Calculated properties

Crystal	Symmetry	Functional	Energy below which phonons contribute half of the electrical resistivity at 77 K [meV]
FeB-type SiTh	-	PBEsol + SOC	11
Ge$_2$Ir$_2$Sr	I4/mmm	r2SCAN	11
MgSc$_3$Zn$_4$	I4/mmm	r2SCAN	12
HfSiV	P4/nmm	PBEsol + SOC	16
Ti8ON7	Fm-3m	r2SCAN	25
C$_3$Hf$_2$Nb	P$\bar{3}$m1	r2SCAN	17
half-Heusler HfRuSb	-	r2SCAN	10
SiTa$_2$	I4/mcm	r2SCAN	14